Computed values

[r2SCAN+rVV10] α-cristobalite SiO₂(101) surface with 4.9 single silanol groups per nm², band of the Si-O stretch of OH bonded to Si (mixed with the motion of the slab's own bonds; bend of OH bonded to Si; the higher in wavenumber of 2 such; 6 modes per cell) at the reacting site after the step Zr-O-H* + HfCl4 → Zr-O-HfCl3* + HCl (earlier: ZrCl4 binds at O-H and loses Cl as HCl, then H2O replaces the grafted group's Cl with OH, releasing HCl (three times)), A_cell = 1.6 nm² (remark: the product may have lower forms): mean length of the stretching bonds = 1.619 Å, Cartesian force constant between the bond's two atoms (along the bond) = 28.2 eV/Å², share of the named motion in the band = 57 %